When the (110) facet of InP (slab thickness = 8.2 Å) is calculated with PBE+D3 (remark: doubtful: it includes the strain energy of another functional's geometry), the surface energy is 0.79 J/m². Experimentally, it has a surface energy of 0.86 J/m² (single crystal, (110) face, indentation bend fracture).
When the (10-10) facet of rhombohedral FeNi [R-3m] (slab thickness = 5.0 Å) is calculated with DFT-PBEsol, the net moment is 1.74 μB per atom.